Calculated properties

PBE predicts that monoclinic Fe$_2$Ga$_3$Al$_3$ (P2/m, monoclinic) (+1.5% (001) biaxial strain) (remark: doubtful) has an electron effective mass m* of 1.00 m_e.